First-principles data

TaNi5Pt6 (space group Cmmm, #65) was studied in DFT (r2SCAN), where its nearest neighbours (Ni–Pt) equals 2.61 Å and its nearest neighbours (Ta–Pt) equals 2.66 Å.
PdCrS2 (space group P63/mmc, #194) was studied in DFT (r2SCAN), where its nearest neighbours (Pd–S) equals 2.28 Å and its nearest neighbours (Cr–S) equals 2.33 Å.
Within r²SCAN+rVV10, C19H13N (space group P-1) is found to have a nearest neighbours (C–H) of 1.08 Å, a nearest neighbours (C–N) of 1.32 Å and a nearest neighbours (C–C) of 1.37 Å.
Within DFT (r2SCAN), CoZn5 (space group Cmmm, #65) is found to have a nearest neighbours (Co–Zn) of 2.59 Å and a nearest neighbours (Zn–Zn) of 2.61 Å.
Within r²SCAN+rVV10, Tl3PbPu2S6 (space group C2/m, #12) is found to have a nearest neighbours (Pu–S) of 2.73 Å, a nearest neighbours (Pb–S) of 2.93 Å and a nearest neighbours (Tl–S) of 3.12 Å.
K4PuO5 (space group P-1, #2) was studied in r²SCAN+U, where its nearest neighbours (Pu–O) equals 1.98 Å and its nearest neighbours (K–O) equals 2.60 Å.
Within r²SCAN+rVV10, AgSn4Te5 (space group I4/mmm, #139) is found to have a nearest neighbours (Sn–Te) of 2.99 Å and a nearest neighbours (Ag–Te) of 3.02 Å.
Within DFT (r2SCAN), Ca3Pd2As4 (space group C2/m, #12) is found to have a nearest neighbours (Pd–As) of 2.41 Å, a nearest neighbours (Ca–Pd) of 3.09 Å and a nearest neighbours (Ca–As) of 3.12 Å.
Within r²SCAN+U, ThU8O18 (space group P-1, #2) is found to have a nearest neighbours (U–O) of 2.27 Å and a nearest neighbours (Th–O) of 2.38 Å.
Within r²SCAN+U, infinite-layer SrFeO2 is found to have a nearest neighbours (Fe–O) of 2.00 Å and a nearest neighbours (Sr–O) of 2.65 Å.
Within DFT (r2SCAN), V2MoFe (space group Fm-3m, #225) is found to have a nearest neighbours (V–Fe) of 2.60 Å and a nearest neighbours (V–Mo) of 2.60 Å.
LaNi8P2 (space group C2/m, #12) was studied in DFT (r2SCAN), where its nearest neighbours (Ni–P) equals 2.14 Å and its nearest neighbours (La–Ni) equals 3.02 Å.
MgNi2IrC (space group P4/mmm, #123) was studied in DFT (r2SCAN), where its nearest neighbours (Ni–C) equals 1.93 Å, its nearest neighbours (Ir–C) equals 1.98 Å and its nearest neighbours (Mg–Ir) equals 2.73 Å.
Within DFT (r2SCAN), Ca2LaAu2 (space group Pmmn, #59) is found to have a nearest neighbours (Ca–Au) of 3.09 Å and a nearest neighbours (La–Au) of 3.11 Å.
Within DFT (r2SCAN), CaAgScS3 (space group Cmcm, #63) is found to have a nearest neighbours (Ag–S) of 2.44 Å, a nearest neighbours (Sc–S) of 2.64 Å and a nearest neighbours (Ca–S) of 2.79 Å.
BaIrSb (space group P213, #198) was studied in r²SCAN+rVV10, where its nearest neighbours (Ir–Sb) equals 2.54 Å and its nearest neighbours (Ba–Ir) equals 3.25 Å.
Y6IrBr10 (space group P-1) was studied in r²SCAN+rVV10, where its nearest neighbours (Y–Ir) equals 2.62 Å and its nearest neighbours (Y–Br) equals 2.79 Å.
Within DFT (r2SCAN), Sr2HfTaO6 (space group Fm-3m, #225) is found to have a nearest neighbours (Ta–O) of 2.01 Å, a nearest neighbours (Hf–O) of 2.07 Å and a nearest neighbours (Sr–O) of 2.88 Å.
C9H9N3O5 (space group P-1, #2) was studied in r²SCAN+rVV10, where its nearest neighbours (H–N) equals 1.02 Å, its nearest neighbours (C–H) equals 1.08 Å, its nearest neighbours (O–N) equals 1.22 Å, its nearest neighbours (C–O) equals 1.24 Å and its nearest neighbours (C–C) equals 1.38 Å.
Within DFT (r2SCAN), Li2ZnSn (space group Fm-3m, #225) is found to have a nearest neighbours (Li–Sn) of 2.79 Å and a nearest neighbours (Li–Zn) of 2.79 Å.
Within DFT (r2SCAN), Li2SrCl4 (space group I-42d) is found to have a nearest neighbours (Li–Cl) of 2.38 Å and a nearest neighbours (Sr–Cl) of 2.89 Å.
Within r²SCAN+U+rVV10, MgVI6 (space group R-3m, #166) is found to have a nearest neighbours (V–I) of 2.74 Å and a nearest neighbours (Mg–I) of 2.87 Å.
CdAl2Br6Cl2 (space group P-3, #147) was studied in r²SCAN+rVV10, where its nearest neighbours (Al–Cl) equals 2.09 Å, its nearest neighbours (Al–Br) equals 2.34 Å and its nearest neighbours (Cd–Br) equals 2.78 Å.
CrRhAsO6 (space group P-31c, #163) was studied in r²SCAN+U, where its nearest neighbours (As–O) equals 1.83 Å, its nearest neighbours (Cr–O) equals 1.93 Å and its nearest neighbours (Rh–O) equals 2.03 Å.